cubic gallium arsenide, Ga-on-As antisite (Ga_As), charge -1, spin 1/2, about C3v symmetry, nucleus: As with 4 Ga at 2.45 to 2.46 Å, 8.09 Å from the atom with the most spin, mean of 3 alike by r2SCAN on HSE06 geometries -> ⁷⁵As NQCC 2.75 MHz, Voronoi spin population of the atom 0.016 electrons